alpha-gallium, (001) facet, 6.7 Å film; DFT-PBEsol; surface energy: 0.57 J/m² [observed: Ga (Cmce): mean surface energy = 0.767 J/m² (283 to 293 K)]
Mo1 Ni1 Pt1 in Imm2, (100) facet, 4.0 Å film; PET-OMat-S (machine-learned potential); surface energy: 2.33 J/m²
C2 Hf1 Si1 in R3m, (11-20) facet, 9.9 Å film; DFT-r2SCAN (remark: doubtful: it includes the strain energy of another functional's geometry); surface energy: 1.55 J/m²
ordered Hf0.5Zr0.5O2 in P2_1, (001) facet, 5.3 Å film; MACE-MPA-0 (machine-learned potential); surface energy: 1.95 J/m²
Pb1 S2 Zn1 in Cm, (010) facet, 3.7 Å film; DFT (LDA) (remark: doubtful: it includes the strain energy of another functional's geometry); surface energy: 0.18 J/m²
silver, (111) facet, 9.4 Å film; SevenNet-0 (machine-learned potential); surface energy: 0.73 J/m² [observed: Ag (Fm-3m): mean surface energy = 1.13 J/m²]
PtGa4 in Ccce, (110) surface, 7.6 Å film; PET-OMat-S (machine-learned potential); surface energy: 0.61 J/m²
ordered In0.5Ga0.5N in P3m1, (11-20) facet, 8.3 Å film; DFT-PBEsol (remark: doubtful: it includes the strain energy of another functional's geometry); surface energy: 1.41 J/m²
ordered Sc0.6In0.4N in I4/mmm, (110) facet, 4.5 Å film; DFT-PBEsol; surface energy: 1.09 J/m²
baddeleyite-type hafnium oxide, (001) facet, 5.2 Å film; SevenNet-l3i5 (machine-learned potential) (remark: doubtful: the cells may differ in a second way, such as a distortion that only some of them made, so their differences needn't come from the stated change); surface energy: 1.10 J/m²
Mo2 Nb2 W1 in C2/m, (110) facet, 12.7 Å film; PET-MAD-S 1.6 (machine-learned potential); surface energy: 2.96 J/m²
aluminum nitride, (10-10) facet, 8.1 Å film; SCAN (remark: doubtful: it includes the strain energy of another functional's geometry); surface energy: 2.39 J/m²
CdZnNF in P3m1, (11-20) surface, 5.1 Å film; SevenNet-0 (machine-learned potential); surface energy: 0.53 J/m²
Al1 Ga2 P3 in I-4m2, (100) facet, 7.7 Å film; PBE+D3 (remark: doubtful: it includes the strain energy of another functional's geometry); surface energy: 0.99 J/m²
ruthenium, (10-10) facet, 11.6 Å film; DFT (LDA); surface energy: 3.56 J/m²
rock salt yttrium nitride in Fm-3m, (110) facet, 8.6 Å film; DFT-PBEsol; surface energy: 2.48 J/m²
Fe3 Ni1 in Cmmm, (010) facet, 3.9 Å film; WC (remark: doubtful: it includes the strain energy of another functional's geometry); surface energy: 2.59 J/m²
ordered Sc0.5In0.5N in P4/mmm, (110) facet, 4.6 Å film; r2SCAN+D3(BJ)-ATM; surface energy: 1.26 J/m²
C1 Ge1 Si2 in P3m1, (11-20) facet, 8.7 Å film; MACE-MPA-0 (machine-learned potential); surface energy: 0.66 J/m²
Al4 Mg1 in P-1, (010) facet, 18.8 Å film; PBE+D2 (remark: doubtful: it includes the strain energy of another functional's geometry); surface energy: 1.14 J/m²
Fe4 Mn3 in R-3m, (0001) facet, 11.2 Å film; DFT-PBEsol (remark: doubtful); surface energy: 3.17 J/m²
trigonal Te in P3221, (10-11) surface, 8.4 Å film; DFT-PBE; surface energy: 0.27 J/m²
ordered Sc0.8In0.2N in C2/m, (100) facet, 9.2 Å film; r2SCAN+D3(BJ); surface energy: 3.82 J/m²
Ag1 Al1 in R-3m, (10-11) facet, 5.1 Å film; DFT (LDA) (remark: doubtful: it includes the strain energy of another functional's geometry); surface energy: 1.10 J/m²